Crystal & Case & Method & Cu–Cu distance across the most strained bond at the point of maximum stress [Å] & Radius of the biggest void at the stress peak, to the nearest nucleus [Å] & Greatest lateral slip between neighboring atoms at the critical strain (peak stress) [Å] \\
\hline
interstitial boron in the Σ5 (210)[001] symmetrical tilt grain boundary of face-centred cubic Cu & one B atom per 0.14 nm² of GB area, tension normal to the GB at 0 K, lateral lattice parameters fixed, 30-site bicrystal, minimum width 3.6 Å, GB spacing 12 Å, strain relative to the length of the clean bicrystal & r2SCAN & 3.22 & 1.8 & 0.3 \\